## CaFe2P2 (space group I4/mmm), (101) surface, ending in P over Fe
r²SCAN results
surface energy per unit area: 1.22 J m-2

## TiCuIn (space group #63), (110) surface plane, terminated by In over Cu
r²SCAN results
average surface stress (f_xx + f_yy)/2 (positive in tension): 1.6 N/m